r²SCAN+rVV10 run on an α-In2Se3-type monolayer of In2SeTe2 (Se-In-Te-In-Te from the bottom), the polar form is the one with its fourfold metal below, uniform polarization reversal at fixed lattice, at the transition state (remark: not checked against measurements; rough, as the gap is nearly or fully closed) finished: shortest In–Se bond length for 6-coordinate In = 2.68 Å, largest In-Se separation within the 6-atom coordination shell of In = 2.76 Å, shortest In–Te bond length for 6-coordinate In = 3.01 Å, largest In-Te separation within the 6-atom coordination shell of In = 3.35 Å, shortest In–Te bond length for 4-coordinate In = 2.73 Å, largest In-Te separation within the 4-atom coordination shell of In = 2.84 Å